First-principles data

[r²SCAN] As4BiLa5 in R-3m: E_f = -1.74 eV/atom
[LDA] ordered Al0.5In0.5SiO3 in P312: E_f = -2.13 eV/atom
[r²SCAN] TaNbN2 in Pm, Pm order with 42% unlike pairs: E_f = -1.38 eV/atom
[PBEsol] ordered Cd0.25Mg0.75S0.625Te0.375 in P3m1: E_f = -0.97 eV/atom
[r2SCAN+SOC] La3RhS2 in I4/mmm: E_f = -1.85 eV/atom
[PBEsol] PbS5Zn4 in I-4m2: E_f = -0.67 eV/atom
[r²SCAN] Ag4F2Se in P2_1/m: E_f = -0.71 eV/atom
[SevenNet-0 (machine-learned potential)] ordered Zr0.5Ti0.5PtPd2 in P4/mmm: E_f = -0.80 eV/atom
[LDA] CMn3 in Pnma (remark: doubtful: it includes the strain energy of another functional's geometry): E_f = -0.18 eV/atom; vs observed: formation enthalpy -3.6 kcal/mol, or -0.039 eV/atom (298 K)
[MS2] IrLaZn in P-62m (remark: doubtful: it includes the strain energy of another functional's geometry): E_f = -0.52 eV/atom
[MACE-MPA-0 (machine-learned potential)] Y4PSe2O in P2/m: E_f = -1.98 eV/atom
[r²SCAN] AlIrO4 in I4_1md: E_f = -1.90 eV/atom
[PBEsol] Hf3Ir2Mn3Ru4 in P4/mmm: E_f = -0.37 eV/atom
[r²SCAN] Ba7Bi3N2 in I4/mmm: E_f = -1.01 eV/atom
[HSE06] Mg2Pd3Pt9Sc2 in I4/mmm (remark: doubtful: it includes the strain energy of another functional's geometry): E_f = -0.91 eV/atom
[TM] Nb2SnTe6 in C2/m (remark: doubtful: it includes the strain energy of another functional's geometry): E_f = -0.32 eV/atom
[RPA@r2SCAN] NbS2 in R-3m: E_f = -1.18 eV/atom; vs observed: NbS2 (phase not stated): formation enthalpy -356 kJ/mol (298.15 K)
[HSE06] Co6Ge4Ir in P3m1 (remark: doubtful): E_f = -0.11 eV/atom
[SevenNet-0 (machine-learned potential)] SrCaHf2O6 in Pmn21: E_f = -3.43 eV/atom
[PBEsol] LiNb2O12Sr4Ta in I4/mmm: E_f = -2.95 eV/atom
[MACE-MPA-0 (machine-learned potential)] GeOs3 in P6_3/mmc: E_f = 0.38 eV/atom
[PBEsol] BaFeLaO6Ta in Cm: E_f = -2.79 eV/atom
[r²SCAN] Al2BaO6Ti in R-3, R-3-type order, 33% pairs of dissimilar atoms: E_f = -3.26 eV/atom
[r²SCAN] AuRhTa in I4mm: E_f = -0.39 eV/atom
[PET-OMat-S (machine-learned potential)] CaLaGdCu6 in P63/mmc: E_f = -0.19 eV/atom
[PET-OMat-S (machine-learned potential)] CoFe5Pt6 in Cmmm: E_f = -0.22 eV/atom
[HSE06] HgTe in P6_3/mmc (remark: doubtful: it includes the strain energy of another functional's geometry): E_f = -0.10 eV/atom; vs observed: HgTe (F-43m): formation enthalpy -7.6 kcal/mol (298 K)
[rev-vdW-DF2] Nb2Se8SnV in P3m1: E_f = -0.63 eV/atom
[r²SCAN] Fe2Pt3Co7 in C2/m: E_f = -0.16 eV/atom
[PET-OMAD-S (machine-learned potential)] GaLi2Se4Tl in Aem2: E_f = -0.71 eV/atom
[r2SCAN+D3(BJ)] C3Sn2 in Imma: E_f = 1.06 eV/atom
[PBEsol] Al4NiRu2 in R-3m: E_f = -0.51 eV/atom